Calculated properties

bond scission of adsorbed BHI2 that gives BHI* and I* on molybdenum (321) by r2SCAN+rVV10//rev-vdW-DF2 (remark: the same calculation in rev-vdW-DF2 missed its lab check; no saddle, as the path falls straight to the products; further bonds break past the saddle; the top lies below the separated reactants or products) -> proposed-path barrier height above the adsorbed initial state -0.01 eV, peak energy of the proposed reaction pathway with respect to the gaseous reactant -1.59 eV